DFT (r2SCAN) gives a neutral fluorine interstitial defect (Fᵢ) in In₂Ga₂N₃As [Cm] (32-atom cell) an electronic DOS in a window of about ±0.4 eV centered on the Fermi energy of 0.066 states/eV per atom.
r²SCAN+D3(BJ)-ATM predicts that silicon on the gold site (Si_Au) in yuanjiangite (AuSn) (1 in 16) has an electronic DOS in a window of about ±0.4 eV centered on the Fermi energy of 0.344 states/eV per atom.
BEEF-vdW gives iron on the nickel site (Fe_Ni) in PtNiCu₂ [I4/mmm] (1 in 8) an electronic DOS in a window of about ±0.4 eV centered on the Fermi energy of 1.146 states/eV per atom, a spin polarisation of the electronic states near the Fermi level of -13.93 %, a total magnetization of the cell of 4.736 Bohr magnetons and a max. atomic spin moment ms of 3.050 Bohr magnetons.
DFT-PBEsol predicts that aluminum on the boron site (Al_B) (site 1 of 3) in Nb₂B₃ [C2/c] (1 in 30) has an electronic DOS in a window of about ±0.4 eV centered on the Fermi energy of 0.286 states/eV per atom.
DFT-PBEsol gives La₂AsSe [I4₁/amd] an electronic DOS in a window of about ±0.4 eV centered on the Fermi energy of 0.424 states/eV per atom.
DFT (r2SCAN) gives MgHfPt₁₄ [P4/mmm] an electronic DOS in a window of about ±0.4 eV centered on the Fermi energy of 1.013 states/eV per atom.
HISS gives sodium on the silicon site (Na_Si) in hexagonal tantalum disilicide (16.7% Na) an electronic DOS in a window of about ±0.4 eV centered on the Fermi energy of 0.330 states/eV per atom.
mTASK predicts that Zr₃Pt₃Al₂Ga [Amm2] has an electronic DOS in a window of about ±0.4 eV centered on the Fermi energy of 0.298 states/eV per atom.